DFT results

We ran DFT-r2SCAN on the (101̄0) face of hexagonal nickel polonide (NiPo) (P6₃/mmc) (thickness t = 7.2 Å) (remark: doubtful) and found that its density of states N(E) averaged over approximately EF ± 0.2 eV is 0.689 states/eV per atom.

We ran DFT-HSE06 on a (11-20) film of In2AuCoSb2 (about 9 Å thick (on the ordered crystal's own axes), with Sn for the outermost In) and found that its density of states N(E) averaged over approximately EF ± 0.2 eV is 0.447 states/eV per atom.